Simulation summary

Cs3CoF6 (Fm-3m) was studied in r2SCAN meta-GGA, where its εs equals 8. KGaGe (No. 194) was studied in r2SCAN+rVV10, where its εs equals 20. Within HSE06 hybrid DFT, β-K2CO3 (No. 15) is found to have an εs of 8. Experiment gives K2CO3 (P21/c) a static permittivity of 5.6 (289 K).